DFT results

Formula	Symmetry	Functional	Electron band mass [m₀]
Na2PdClBr3	Amm2	r2SCAN	0.64